tetragonal Hf₄Ru₅Sn(110) slab in #123, t_film = 9.1 Å | HSE06 (remark: doubtful: it includes the strain energy of another functional's geometry) | surface energy 2.3 J/m2